| compound | case | theory | density of states within about 0.2 eV of the Fermi energy [states/eV per atom] |
|---|---|---|---|
| YNi2Ga | (11-20)-oriented slab, roughly 12 angstroms thick, using the ordered phase's crystallographic axes, outermost gallium atoms replaced by tin | vdW-DF-cx | 0.694 |